AgAuPdSn [F-43m, No. 216], (110) slab, t_film = 18.4 Å by hybrid DFT (HSE06) => computed band gap 0.00 eV
Heusler TiPd2Al [Fm-3m], (110) surface, 15.3 Å film by SOGGA => computed band gap 0.00 eV
Al4AsSb3 [I-42m], neutral Sb vacancy (site 3 of 3), 32-atom cell, from the pure elements by r²SCAN+rVV10 => formation energy 4.00 eV
YbCuAs2 [P4/nmm, No. 129], (100) slab, t_film = 9.7 Å by hybrid DFT (HSE06) (remark: doubtful: it includes the strain energy of another functional's geometry) => surface energy 1.00 J/m²
SrCu2O2 [I41/amd], Te substituting for Cu, 1 in 12 by DFT (r2SCAN) (remark: doubtful) => net spin moment of the cell 0.500 μB, largest spin moment on one atom 0.083 μB
CaRu4Sn6 [I-42m, No. 121], (001) slab, t_film = 14.7 Å by PET-OMAD-S (machine-learned potential) => surface energy 1.48 J/m²
MgSc5CuNi5 [Cm, No. 8] by HSEsol (remark: doubtful: it includes the strain energy of another functional's geometry) => energy of mixing from MgSc5Cu6 and MgSc5Ni6 in the Immm structure 1.976 meV/atom
BaTlAs [P3m1, No. 156], (11-20) slab, t_film = 9.2 Å by optB88-vdW (remark: doubtful: it includes the strain energy of another functional's geometry) => surface energy 0.55 J/m²
Hf2Ti3Nb3C4 [P3m1, No. 156], nitrogen on the carbon site (site 3 of 4), on 1 of 16 sublattice sites by DFT (PBEsol) => density of states within about 0.4 eV of the Fermi level 0.678 states/eV per atom
In2Ga6P7As [Cm, No. 8], neutral phosphorus-on-gallium antisite defect (site 4 of 4), supercell size: 32 atoms by DFT (PBEsol) => net spin moment of the cell 0.099 μB, largest spin moment on one atom 0.015 μB
NbW5Mo2 [C2/m, No. 12], neutral tungsten vacancy (next to 2 Nb and 6 W), supercell size: 24 atoms by HISS => density of states within about 0.4 eV of the Fermi level 0.405 states/eV per atom
Au2Ag3In2 [C2/m, No. 12], (100) slab, t_film = 9.6 Å by DFT (PBEsol) => work function 4.25 eV
FrKI2 [R-3m, No. 166], (11-20) slab, t_film = 13.0 Å by mBEEF (remark: doubtful: it includes the strain energy of another functional's geometry) => surface energy 0.18 J/m²
TiRuSi [Pnma, No. 62], (010) slab, t_film = 5.9 Å by DFT (r2SCAN) => density of states within about 0.2 eV of the Fermi level 0.682 states/eV per atom
Ti4InGeN2 [P-6m2, No. 187], (11-20) slab, t_film = 7.6 Å by DFT (PBEsol) => surface energy 2.07 J/m²
MgAu2Sn [P4/mmm, No. 123] by DFT (r2SCAN) => density of states within about 0.4 eV of the Fermi level 0.311 states/eV per atom